Simulation summary

DFT-r2SCAN run on Be-substituted AlAs (F-43m, 3.12% Be occupancy on the Al site, 6.8×10²⁰ cm⁻³), periodic array of neutral dopants, at the undoped r2SCAN lattice, no spin-orbit coupling (remark: not checked against measurements) finished: p/NA = 1
HSE06 on r²SCAN geometries run on Cd-substituted GaP (F-43m, 3.12% Cd occupancy on the Ga site, 7.7×10²⁰ cm⁻³), periodic array of neutral dopants, at the undoped r2SCAN lattice, no spin-orbit coupling (remark: not checked against measurements) finished: p/NA = 1, calculated bandgap of the undoped material = 2.262 eV